Simulation summary

Q: What does r²SCAN on HSE06 geometries give for a zirconium substitutional on silicon neighboring an oxygen self-interstitial in α-quartz SiO2 (charge +2, spin 1, about C1 symmetry, nucleus: O with 1 O at 1.22 Å, part of the defect and with the most spin)?
A: The ¹⁷O C_Q is -8.79 MHz and the Voronoi atomic spin population ρ is 1.131 electrons.

Task: estimate the r²SCAN on HSE06 geometries result for a hafnium–oxygen divacancy in ferroelectric orthorhombic HfO2 (charge -3, spin 1/2, on the O site with 3 Hf at a mean 2.10 Å, about C1 symmetry, nucleus: O with 4 Hf at 2.11 to 2.30 Å, 2.22 Å from the atom with the most spin) (remark: the electron may be partly the host's own).
Answer: ¹⁷O C_Q -1.26 MHz and Voronoi atomic spin population ρ 0.083 electrons